According to DFT-PBE, SnPbGeSiO₈ (P2) has an energy of mixing from SnGe2SiO8 and SnPb2SiO8 in the P2 structure of 53.67 meV/atom.